Computed values

[RPBE//r2SCAN+rVV10] α-cristobalite SiO2(101) with 4.9 Si-H per nm², etch step (*O)3SiH + H2O(g) → (*O)2SiH(OH) + *OH (H2O breaking the Si-O back bond), 1.63 nm² cell (remark: r2SCAN+rVV10 missed its lab check on barriers): ΔE‡ relative to the adsorbed reactants = 1.47 eV, transition state energy ETS referenced to the free reactants = 1.56 eV, reverse activation barrier = 0.58 eV, overall activation barrier ΔE‡ (largest uphill difference between any state and a subsequent one) = 1.56 eV
[HSE06-D3(BJ)//r2SCAN+rVV10] Ge(110), with one F on each top Ge atom, etch step (*Ge)(*GeF)2GeF + MeOH(g) → (*Ge)(*GeF)2Ge(OCH3) + HF(g) (MeOH replacing F), 1.36 nm² cell (remark: r2SCAN+rVV10 missed its lab check on barriers): intrinsic barrier from the adsorbed state = 0.65 eV, apparent activation barrier relative to the separated reactants = 0.00 eV, reverse reaction barrier with an intermediate as the initial state = 0.39 eV, effective activation energy Ea,eff (largest uphill climb from any state to a later one, desorption included) = 0.65 eV